DFT results

compound; space group; functional; remark; lowest optical phonon at the zone centre (negative if imaginary) [cm⁻¹]
Cu2InO4; I41/a; DFT (PBEsol); doubtful; 122.7